Calculated properties

| Formula | Case | Theory | Remark | Result |
|---|---|---|---|---|
| otherwise H-terminated Si(001)-2×1 | band of the B-Cl stretch of Cl bonded to B (mixed with the Si-B stretch of B bonded to two Cl and Si; one mode per cell) at the reacting site after the step BCl3(g) → BCl2* + Cl* (at the two atoms of one dimer (bare Si and bare Si)), 2.4 nm² cell | r²SCAN+rVV10 | not checked against measurements; this method's intensities are noisy on Si and Ge, and weak ones by twofold or more; the product may have lower forms | IR intensity per cell from the dynamic dipole normal to the surface 38 km/mol |
| amorphous SiO2 slab bearing 4.1 OH per square nanometer of surface | band of the skeletal bend at C bonded to two C and Si (mixed with the C-C stretch of CH bonded to two C; Si-C stretch of C bonded to two C and Si; one mode per cell) at the reacting site after the step O-H* + SiPh(OMe)3 → O-SiPh(OMe)2* + MeOH, 1.5 nm² cell | PBEsol | not checked against measurements; one small patch, and a learned potential made the glass; the product may have lower forms; rough, from few k-points | sum of the two in-plane components of the infrared intensity per cell 170 km/mol |